Within DFT (r2SCAN), Sc5RhPt4 (P4/mmm) is found to have a mean atoms-in-molecules (AIM) charge on Sc of 1.66 e, a mean atoms-in-molecules (AIM) charge on Rh of -1.56 e and a mean atoms-in-molecules (AIM) charge on Pt of -1.69 e.